Calculated properties

[r²SCAN] NbCrGa in Amm2: max. atomic-sphere spin moment m_s = 2.40 μ_B, stabilization energy of the best altermagnetic state over the best competing magnetic state = -104 meV per magnetic atom